Computed values

K2MgSnS4 [I-4] by r2SCAN+rVV10 => density 2.66 g/cm³, energy above competing phases 15 meV/atom, cohesive energy 3.67 eV/atom
BaMn(CO3)F2 [P63/m] by r2SCAN+U => density 4.67 g/cm³, energy above competing phases 7 meV/atom